Computed values

La3LuN4 in Pm-3m | PET-OMat-S+D3(BJ) (machine-learned potential) (remark: doubtful: the cell and its end members may not have kept one structure) | mixing energy relative to LuN and LaN in the Fm-3m structure: 116.1 meV per atom